formula & case & method & remark & result \\
\hline
shorted metal-ferroelectric-metal structure of Pca2_1 HfO2(111) with Ru(0001) as top and bottom electrodes & 6 cation planes thick, hcp Ru strained to fit the film, abrupt single-domain model, polarization counted from cubic fluorite, with 1/2 O removed and 1/2 N added for each outermost cation at its top interface, polarized away from the top interface & RPBE on r2SCAN+rVV10 geometries & not checked against measurements; includes any change in the interface's reconstruction & energy change from the stoichiometric interface (relative to O2 and N2 at 0 K, uncorrected) 2.28 eV per O replaced \\
ferroelectric o-phase (Pca21) HfO2 (001) layer between two grounded Ti-terminated TiN (111) contacts & 8 cation planes thick, rock-salt TiN strained to fit the film, abrupt single-domain model, polarization counted from cubic fluorite, with 1/2 O removed and 1/2 F added for each outermost cation at its top interface, polarized toward the top interface & PBEsol on r2SCAN+rVV10 geometries & not checked against measurements; includes any change in the interface's reconstruction & energy change from the stoichiometric interface (relative to O2 and F2 at 0 K, uncorrected) 0.60 eV per O replaced \\
a shorted capacitor of polar (Pca21) Hf0.5Zr0.5O2 (001) between Si-ended CoSi2(001) electrodes & 8 cation planes thick, ordered alloy, fluorite-type CoSi2 strained to fit the film, abrupt single-domain model, polarization counted from cubic fluorite, with 1/2 O removed and 1/2 F added for each outermost cation at its top interface, polarized toward the top interface & RPBE on r2SCAN+rVV10 geometries & not checked against measurements; the electrode is strained by up to 5.1%; includes any change in the interface's reconstruction & energy change from the stoichiometric interface (relative to O2 and F2 at 0 K, uncorrected) 0.31 eV per O replaced \\